First-principles data

AlPbO3 (P-31m, #162) was studied in r²SCAN (remark: without LO-TO splitting), where its maximum zone-center phonon frequency (no LO-TO splitting) equals 687 cm⁻¹.

Within r2SCAN+SOC, CdSnS2 (C2/m, #12) (remark: doubtful: it includes the strain energy of another functional's geometry) is found to have an E_form of -0.56 eV atom⁻¹.

Within GGA-PBEsol, Y3Al4Ge2 (P-62m, #189) is found to have a c33 of 141.8 GPa, a c44 of 68.67 GPa, a Poisson's ratio ν_H in the Hill approximation of 0.243, a polycrystalline longitudinal sound velocity of 5.633 km s⁻¹, a shear sound speed (polycrystalline) of 3.281 km s⁻¹ and a θ_D^el of 400.4 K.

WMoRuCu (Pmm2, #25) was studied in r²SCAN, where its bulk resistivity at room temperature equals 33.5 micro-ohm cm.

Within GGA-PBEsol, InGaAlP3 (Cm, #8) (remark: without LO-TO splitting) is found to have a maximum zone-center phonon frequency (no LO-TO splitting) of 424 cm⁻¹.

Within PET-OMat-S (machine-learned potential), MgHfN2 (I41/amd, #141) (+2.4% uniaxial strain along [100]) is found to have a strain energy per atom of 6.551 meV per atom and an axial stress under uniaxial loading (tensile positive) of 7.508 GPa.

β-titanium tribromide (at 3 GPa) was studied in rVV10 (remark: doubtful: the k-mesh, or the interpolation on it, may be too coarse), where its magnetic moment equals 0.03 Bohr magnetons per atom.

Within r2SCAN+D3(BJ), Al4ZrSiO10 (Amm2) is found to have a reciprocal of the direction-averaged inverse hole effective mass of 1.337 m0, a frequency of the highest optical mode at Γ in the computed cell of 940.1 cm⁻¹ and an energy of mixing ΔE_mix (reference states: Al2SiO5 and Al2ZrO5, both in space group Cmcm) of 23.31 meV per atom.